First-principles data

rhombohedral ordered InAs0.625Sb0.375 (R3m, #160); PET-OMAD-S (machine-learned potential); volume 30.6 Å³/atom